Ge2Pb2Sn in Imm2
functional: DFT-r2SCAN
calculated density: 6.930 g/cm^3
average nearest-neighbour interatomic distance: 2.714 Å
unit cell dimension a: 4.411 Å
b-axis length: 4.473 Å
cell length c: 32.96 Å
avg. NN distance at the Pb site (4 neighbors): 2.894 Å

chalcopyrite BCuSe2
functional: AM05
mean atomic volume: 16.6 Å3/atom